Computed values

[r2SCAN meta-GGA] double perovskite Sr2MgUO6: maximum polar LO phonon wavenumber = 689 cm^-1